Simulation summary

When an interstitial H atom beneath the PtSi(011) surface with Si termination (b shortest, c longest (b < a < c), H layer of 10.1 nm⁻², 8 per cell, least tightly bound atom in the most stable site at depth ≤ 2.37 Å, with the others still on the surface) is calculated with rev-vdW-DF2, the H local vibrational mode (LVM) frequency, lowest of three, host frozen is 518 1/cm, the middle of the three vibrational frequencies of H (host atoms fixed) is 577 1/cm and the ν_max(H) (highest of 3 modes, fixed host) is 1313 1/cm.